{"formula": "CrTi2ZrN4", "sg": "P4/mmm", "case": "Hf_Zr center, site fraction 1/4", "xc": "OFR2", "electronic density of states near the Fermi level (within about 0.4 eV) [states/eV per atom]": 0.413, "DOS spin polarization near EF [%]": 0.89, "total spin magnetic moment of the cell [μ_B]": 9.546, "largest local spin magnetic moment μ_spin [μ_B]": 2.569}
{"formula": "K2Cd2F2Br3Cl", "sg": "Pm", "xc": "PBEsol+D3", "remark": "doubtful", "reciprocal of the direction-averaged inverse hole effective mass [mₑ]": 1.112}
{"formula": "B2PSb", "sg": "R3m", "xc": "rev-vdW-DF2", "remark": "doubtful: it includes the strain energy of another functional's geometry", "E_form [eV atom⁻¹]": 0.14}
{"formula": "alpha′-Ag3In", "sg": "Pm-3m", "case": "As_In center, site fraction 1/8", "xc": "r²SCAN", "electronic density of states near the Fermi level (within about 0.4 eV) [states/eV per atom]": 0.323}
{"formula": "Sc5MnCu4", "sg": "P4/mmm", "xc": "r²SCAN", "remark": "doubtful; without LO-TO splitting", "maximum zone-center phonon frequency (no LO-TO splitting) [cm-1]": 241}
{"formula": "TaWS3Se", "case": "2D sheet", "xc": "r²SCAN", "electronic density of states near the Fermi level (within about 0.4 eV) [states/eV per atom]": 0.365}
{"formula": "Sn3GeSi6", "sg": "Cm", "case": "neutral Sn vacancy (site 1 of 3), 30-atom cell", "xc": "r²SCAN", "remark": "doubtful: the moment doesn't fit the electron count, so bands are partly filled on this k-mesh", "total spin magnetic moment of the cell [μ_B]": 1.407, "largest local spin magnetic moment μ_spin [μ_B]": 0.224}
{"formula": "Mg2AgInSe4", "sg": "I-42m", "xc": "TPSSh", "volume per atom [Å³/atom]": 27.5}
{"formula": "Ni3Sn2Sb2", "sg": "Cm", "case": "(010) surface, 8.1 Å film", "xc": "r²SCAN", "surface energy per unit area [J/m2]": 0.91}
{"formula": "Ru3PtNi2(100) surface", "sg": "Pmma", "case": "7.4 Å thick", "xc": "r²SCAN", "⟨dNN⟩ [angstrom]": 2.474, "slab thickness between the outermost nuclei [angstrom]": 5.854, "shortest nearest-neighbor distance [angstrom]": 2.398}
{"formula": "Pd2Ag7", "sg": "P-62m", "case": "In_Ag center (13-fold site), site fraction 1/21", "xc": "SOGGA", "electronic density of states near the Fermi level (within about 0.4 eV) [states/eV per atom]": 0.337}
{"formula": "Ti3Si", "sg": "Cmcm", "case": "Al substituting for Si, 1 in 8", "xc": "OFR2", "remark": "doubtful: it includes the strain energy of another functional's geometry", "ΔE_sub [eV]": 0.76}